compound & space group & method & remark & κ$_{e}$ (Wiedemann–Franz, 300 K) [W/m-K] & K/μ & longitudinal sound velocity v$_{L}$ [km s⁻¹] & transverse elastic wave velocity v$_{t}$ [km s⁻¹] & average sound speed v$_{avg}$ [km s⁻¹] & Debye temp. [K] & minimum lattice thermal conductivity κ$_{min}$ [W/m-K] \\
\hline
TaV3Ga2C2 & P3m1 & r2SCAN & metallic, and in good metals electrons carry most of the heat & 27 & 1.52 & 6.58 & 3.90 & 4.31 & 554 & 1.5 \\
HfZrZn$_{2}$ & P4/mmm & r2SCAN & metallic, and in good metals electrons carry most of the heat & 31 & 2.24 & 4.55 & 2.41 & 2.69 & 305 & 0.76 \\
ZrTiPd2Cu2Al2 & P-4m2 & r2SCAN & metallic, and in good metals electrons carry most of the heat & 16 & 3.43 & 5.42 & 2.48 & 2.80 & 337 & 0.95 \\
TiMo$_{5}$Ge$_{2}$ & P-4m2 & r2SCAN & metallic, and in good metals electrons carry most of the heat & 27 & 1.84 & 6.58 & 3.69 & 4.11 & 496 & 1.3 \\